DFT results

At the r²SCAN level, one impact of a neutral 50 eV Ar atom on CH3-terminated Si(111) (incident along the normal, on a line that passes 1.03 Å from H 2.3 Å above the top and 1.30 Å from H 2.3 Å above the top, slab at 0 K, at the moment of the greatest force on the projectile) (remark: not checked against measurements; one trajectory, not a mean) shows a potential energy V (zero for the slab at rest with the projectile far away) of 28.33 eV. According to r2SCAN+rVV10 on r2SCAN geometries, one impact of a neutral 25 eV Ar atom on β-Si3N4(0001) carrying 6.0 nm⁻² NH2 and 6.0 nm⁻² NH, NH2-to-Cl exchanged at 6.0 nm⁻² (polar angle 0°, aim 0.1 Å from highest Si, trajectory clearing Cl at 1.7 Å above the top by 1.00 Å and Si at 0.1 Å below the top by 0.10 Å, T_slab = 0 K, at F_max on the projectile) (remark: not checked against measurements; one trajectory, not a mean) has a potential energy V (zero for the slab at rest with the projectile far away) of 9.08 eV.